Formula & System & Functional & Remark & Result \\
\hline
reaction Pt(CH3)2(CO)2* → Pt(CH2)(CH3)(CO)2* + H* on Si-terminated PtSi(011) (axes b < a < c) precovered with 2.5 H per nm² & A = 1.58 nm² & RPBE//rev-vdW-DF2 & - & energy of the transition state relative to the gas-phase reactant 1.31 eV; energy of the transition state less that on the clean surface, both relative to the gas 0.69 eV \\
clean Mo(110) & O atom (bonded to C and Si) of intact adsorbed (3-aminopropyl)triethoxysilane, adsorbed at an areal density of 0.65/nm² & r²SCAN+rVV10 & - & bond length O-C 1.42 Å; bond length O-Si 1.66 Å; height above the adsorbate-free surface's top heavy atom 4.4 Å \\
a-CaMgSi₂O₆ & one Ar atom & r²SCAN on r²SCAN+rVV10 geometries & not checked against measurements; a learned potential made the glass & solution energy at the lowest site (from the free gas, negative if bound, median over 5 cells) 0.92 eV \\
subsurface interstitial F under the Ni-terminated δ-Ni2Si(100) surface & axes b < a < c, 1.9 F atoms/nm², most stable site up to 2.15 Å deep & RPBE on rescaled rev-vdW-DF2 geometries & the same calculation in rev-vdW-DF2 missed its lab check on pure metals; the clean slab may be magnetic & absorption energy (F taken from gaseous HF minus ½ H2, negative if exothermic) 2.89 eV \\